DFT results

Fe6WO12 (P1) by PBE+U -> volume 10.7 Å^3/atom